DFT results

zinc-blende GaP in F-43m, no. 216, Mn_Ga defect, charge 0, spin 2, about C3v symmetry, nucleus: P with 3 Ga at 2.35 to 2.37 Å and 1 Mn at 2.42 Å, 2.42 Å from the atom with the most spin; HSE06 hybrid DFT (remark: rough, as it's sensitive to the k-mesh; the isotropic part lacks core polarization); isotropic component of the phosphorus-31 hyperfine tensor -22.1 MHz; axial hyperfine parameter b of phosphorus-31 (with A∥ = a + 2b) -19.1 MHz